Simulation summary

Q: What does PET-MAD, on structures that it relaxed and DFT didn't give for the (100) surface of Fe3AsP2 (P21/c) (remark: on (100), nearest to Fe)?
A: The dissociative adsorption barrier of gas-phase H2 (MLIP, on MLIP-relaxed structures) is 0.01 eV and the dissociative adsorption energy of H2 with fragments on neighboring sites, relaxed and evaluated with a machine-learned potential is 0.01 eV.

Task: estimate the r²SCAN+rVV10 result for SrCaPdO3 (Imm2, no. 44).
Answer: cell volume per atom 13.9 A^3/atom

Task: estimate the DFT-r2SCAN result for the (110) surface of IrPtSi3 (Pnma).
Answer: E_surf 1.48 J/m²

Q: What does DFT-r2SCAN give for LaAu (Cmcm, no. 63)?
A: The formation energy from the elements is -0.90 eV per atom.

Task: estimate the DFT-r2SCAN result for Ti2Nb4O2N5 (P-3m1, no. 164).
Answer: calculated density 6.78 g cm⁻³, formation energy with respect to competing phases 54 meV/atom, cohesive energy per atom 6.81 eV per atom and DOS(EF) 0.35 per eV per atom

Task: estimate the VASP (PBE, initial state) result for H–Si–O–Si–OH dimers.
Answer: O 1s core-level shift -0.02 eV and Si 2p core-level shift of the left atom 0.41 eV

Task: estimate the DFT-r2SCAN result for AuMo6S8 (R-3, no. 148).
Answer: formation energy from the elements -0.73 eV per atom

Task: estimate the DFT-PBE result for the B2 HfRu (100) surface (Pm-3m, no. 221).
Answer: E_surf 2.47 J/m²

Q: What does DFT-HSE06 give for InGaO3 II?
A: The net spin moment is 0.00 μB per atom.

Task: estimate the DFT-r2SCAN result for Zn3V2O8 (Imm2, no. 44).
Answer: net spin moment 0.00 μB per atom

Task: estimate the band alignment (HSE06, as a correction to r²SCAN+rVV10) result for the (100) surface of BeWO4 (I-4) (against: GaAs).
Answer: HSE06 conduction band offset relative to GaAs for the most stable surface 0.22 eV, HSE06 valence band offset (hole barrier) from GaAs at the most stable surface 4.60 eV and lowest carrier injection barrier from GaAs calculated with the HSE06 hybrid functional 0.22 eV

Q: What does DFT-r2SCAN give for Mg2CoNi2Si (C2/m, no. 12)?
A: The cell volume per atom is 13.0 A^3/atom.

Task: estimate the DFT-r2SCAN result for the (0001) surface of Cs2Pt3CdTl4 (P63/mmc).
Answer: E_surf 0.06 J/m²

Task: estimate the r²SCAN+rVV10 result for anticotunnite Rb2S.
Answer: calculated density 3.30 g cm⁻³, formation energy with respect to competing phases -424 meV/atom and cohesive energy per atom 2.81 eV per atom
When Rb2S (Fm-3m) is measured, the density is 2.91 g/cm³ (293 K) and the cohesive energy is 191.1 kcal/mol (experimental atomization energy per formula unit).

Q: What does DFT-r2SCAN give for monoclinic LaPt2Ge2 (P2_1/c, no. 14)?
A: The net spin moment is 0.00 μB per atom.

Q: What does r²SCAN+rVV10 give for the BaGa (010) surface (Cmcm, no. 63)?
A: The E_surf is 0.39 J/m².